DFT results

We ran GGA-PBEsol on LiKS (No. 129) and found that its G_VRH is 19.16 GPa, its Hill-averaged Young's modulus is 47.53 GPa, its C11 is 61.95 GPa, its C12 is 12.18 GPa and its C13 is 20.32 GPa.

We ran GGA-PBEsol on caesium hexachlorogermanate (No. 225) and found that its G_VRH is 6.20 GPa, its Hill-averaged Young's modulus is 15.79 GPa, its C11 is 17.84 GPa, its C12 is 8.42 GPa and its C44 is 7.46 GPa.

We ran PET-OMAD-S (machine-learned potential) on TiTaC2 (No. 123) and found that its G_VRH is 171.1 GPa, its Hill-averaged Young's modulus is 423.9 GPa, its C11 is 489.2 GPa, its C12 is 217.1 GPa, its C13 is 100.0 GPa and its C33 is 623.7 GPa.

We ran PET-OMAD-S (machine-learned potential) on bcc barium metal and found that its G_VRH is 5.19 GPa, its Hill-averaged Young's modulus is 12.37 GPa, its C11 is 12.83 GPa, its C12 is 3.64 GPa, its C44 is 5.62 GPa and its VRH Poisson's ratio is 0.192. When it is measured, the shear modulus is 4.9 GPa (bcc), the Young's modulus is 12.4 GPa (BCC, 298 K), the C11 is 12.6 GPa (single crystal), the C12 is 8 GPa (single crystal), the C44 is 9.5 GPa (single crystal) and the Poisson's ratio is 0.28 (A2, 298 K).

When In4PN3 (No. 215) is calculated with GGA-PBEsol, the G_VRH is 41.72 GPa, the Hill-averaged Young's modulus is 111.0 GPa, the highest Γ-point phonon frequency of the simulation cell is 488.0 cm⁻¹, the ΔH_mix relative to InP (F-43m) and InN (F-43m) is 123.0 meV per atom, the VRH Poisson's ratio is 0.331 and the empirical-model Hv is 6.299 GPa.

When Cu2AgRu (No. 156) is calculated with SevenNet-0 (machine-learned potential), the G_VRH is 23.78 GPa, the Hill-averaged Young's modulus is 66.84 GPa, the C11 is 177.7 GPa, the C12 is 119.8 GPa, the C13 is 76.17 GPa and the C33 is 167.8 GPa.

We ran PET-OMAD-S (machine-learned potential) on monoclinic ZrO2 (P21/c) (at 3 GPa) and found that its G_VRH is 93.93 GPa, its Hill-averaged Young's modulus is 236.2 GPa, its VRH Poisson's ratio is 0.257, its polycrystalline longitudinal sound velocity is 6.911 km/s, its aggregate shear-wave velocity VS is 3.950 km/s and its elastic Debye temperature θD is 581.8 K. Experimentally, ZrO2 (monoclinic, P21/c) at ambient pressure has a shear modulus of 97 GPa (polycrystal, extrapolated to zero porosity), a Young's modulus of 244 GPa (polycrystal, extrapolated to zero porosity) and a Poisson's ratio of 0.3 (ceramic). Experimentally, ZrO2 (phase not stated) at ambient pressure has a longitudinal speed of sound of 7020 m/s (ceramic, sample density 5.70 g/cm3) and a transverse speed of sound of 3660 m/s, or 3.66 km/s (ceramic, sample density 5.70 g/cm3).

When Al2W3Ti3 (No. 155) is calculated with EAM (force field), the G_VRH is 62.30 GPa, the Hill-averaged Young's modulus is 167.5 GPa, the C11 is 245.5 GPa, the C12 is 121.6 GPa, the C13 is 156.6 GPa and the C33 is 266.5 GPa.